compound	space group	system	theory	remark	result
MgAl2O4 spinel	Fd-3m	interstitial Ta	DD-RSH-CAM	a lower state may be missing; this method missed its lab check on levels	emission width at 300 K (hole capture at charge +3) 0.89 eV
the aqueous cleavage of the Si-O bond of Si(CH3)(OH)2-OSiH3 (a cluster model of a low-k organosilicate) by water	-	4 further explicit waters, in pure water, associative path	ωB97M-V/SMD//B3LYP-D4	this method missed its lab check	Gibbs energy barrier at 25 °C (largest rise from the reactants or any minimum reached first) 101.4 kJ/mol; log10 of the Eyring rate per bond in s⁻¹ (25 °C, in pure water) -5.0